Simulation summary

Crystal; Symmetry; Functional; Result
cubic Bi1 Ta3; Pm-3n; r2SCAN, with independent particles; "film extinction coefficient at 193 nm 2.29; film n at 193 nm 1.84; thickness for OD 3 at 193 nm 46 nm"
tetragonal Nb8 O7 W6; P4/mmm; r2SCAN, with independent particles; "film extinction coefficient at 193 nm 2.44; film n at 193 nm 1.70; thickness for OD 3 at 193 nm 44 nm"
hexagonal Co3 Ru1; P-6m2; r2SCAN, with independent particles; "film extinction coefficient at 193 nm 2.02; film n at 193 nm 1.16; thickness for OD 3 at 193 nm 55 nm"
rhombohedral Li1 Na1 S3 Sc1 Se1 Y1; R3m; r2SCAN with the gap of HSE06, with independent particles; "film extinction coefficient at 193 nm 1.15; film n at 193 nm 2.21"
monoclinic Bi2 Ca1 O4; C2/m; r2SCAN with the gap of HSE06, with independent particles; "film extinction coefficient at 193 nm 1.16; film n at 193 nm 2.25"
monoclinic Ga3 In1 Mg4 N8 Sr2; P2/m; r2SCAN with the gap of HSE06, with independent particles; "film extinction coefficient at 193 nm 1.21; film n at 193 nm 2.25"
hexagonal GeSb4Te7; -; r2SCAN+rVV10 with the gap of HSE06, with independent particles; "film extinction coefficient at 193 nm 1.33; film n at 193 nm 1.23"
trigonal Ir2 K1 Ni1 S6; P-31m; r2SCAN, with independent particles; "film extinction coefficient at 193 nm 1.18; film n at 193 nm 1.88"
L12 Ni3Pt; -; r2SCAN, with independent particles; "film extinction coefficient at 193 nm 1.57; film n at 193 nm 1.37"
trigonal Bi1 Cs4 Dy2 Pr1 S7 Se1; P3m1; r2SCAN with the gap of HSE06, with independent particles; "film extinction coefficient at 193 nm 1.15; film n at 193 nm 2.31"
tetragonal La2 O5 Pd2; P42/m; r2SCAN with the gap of HSE06, with independent particles; "film extinction coefficient at 193 nm 0.98; film n at 193 nm 2.24"
K2BaS2; P-3m1; r2SCAN with the gap of HSE06, with independent particles; "film extinction coefficient at 193 nm 0.74; film n at 193 nm 2.11"
monoclinic Ba1 Bi2 O4; C2/c; r2SCAN+rVV10 with the gap of HSE06, with independent particles; "film extinction coefficient at 193 nm 1.04; film n at 193 nm 2.22"
α-Cu3V2O8; -; r2SCAN+U with the gap of HSE06, with independent particles; "film extinction coefficient at 193 nm 0.94; film n at 193 nm 2.37"
trigonal Gd1 O2 Se1 Y1; P3m1; r2SCAN with the gap of HSE06, with independent particles; "film extinction coefficient at 193 nm 0.90; film n at 193 nm 2.87"
cubic Bi1 La8 P6 S1; Fm-3m; r2SCAN, with independent particles; "film extinction coefficient at 193 nm 2.12; film n at 193 nm 2.08; thickness for OD 3 at 193 nm 50 nm"
tetragonal In1 N1; P42/mnm; r2SCAN with the gap of HSE06, with independent particles; "film extinction coefficient at 193 nm 1.14; film n at 193 nm 2.01"
La4O4Se3; Amm2; r2SCAN+rVV10 with the gap of HSE06, with independent particles; "film extinction coefficient at 193 nm 1.20; film n at 193 nm 2.45"
orthorhombic F1 Fe1 O1; Pmn21; r2SCAN with the gap of HSE06, with independent particles; "film extinction coefficient at 193 nm 1.29; film n at 193 nm 1.83"
monoclinic Co1 Mn5 S4; Pm; r2SCAN with the gap of HSE06, with independent particles; "film extinction coefficient at 193 nm 1.51; film n at 193 nm 2.21"
tetragonal B2 Ta1 Ti1; I41md; r2SCAN, with independent particles; "film extinction coefficient at 193 nm 2.10; film n at 193 nm 2.14; thickness for OD 3 at 193 nm 50 nm"
hexagonal N4 Ni1 Sc5; P63/mmc; r2SCAN, with independent particles; "film extinction coefficient at 193 nm 1.49; film n at 193 nm 2.05"
monoclinic Ag1 Ca1 I3; C2/m; r2SCAN with the gap of HSE06, with independent particles; "film extinction coefficient at 193 nm 0.94; film n at 193 nm 2.29"
DyHfHg2; Fm-3m; r2SCAN, with independent particles; "film extinction coefficient at 193 nm 1.87; film n at 193 nm 1.55; thickness for OD 3 at 193 nm 58 nm"
Pb3HfSn2O9; P-3; r2SCAN+rVV10 with the gap of HSE06, with independent particles; "film extinction coefficient at 193 nm 1.19; film n at 193 nm 2.24"
hexagonal B3 Re1; P63/mmc; r2SCAN, with independent particles; "film extinction coefficient at 193 nm 1.97; film n at 193 nm 2.27"
rhombohedral Ca1 Ge2 Hf1 S6; R3; r2SCAN with the gap of HSE06, with independent particles; "film extinction coefficient at 193 nm 1.27; film n at 193 nm 2.70"
monoclinic Au1 O1; C2/c; r2SCAN, with independent particles; "film extinction coefficient at 193 nm 1.17; film n at 193 nm 1.67"
rhombohedral Mo1 N2 Zn1; R3m; r2SCAN with the gap of HSE06, with independent particles; "film extinction coefficient at 193 nm 2.35; film n at 193 nm 2.83"
tetragonal Ag2 Cu1 Se4 Ta1; P-42m; r2SCAN+rVV10 with the gap of HSE06, with independent particles; "film extinction coefficient at 193 nm 1.18; film n at 193 nm 2.02"
orthorhombic Ba1 Os2 Si2; Pnma; r2SCAN, with independent particles; "film extinction coefficient at 193 nm 1.61; film n at 193 nm 1.72; thickness for OD 3 at 193 nm 67 nm"
CuTaO3; C2/m; r2SCAN+U with the gap of HSE06, with independent particles; "film extinction coefficient at 193 nm 1.23; film n at 193 nm 2.53"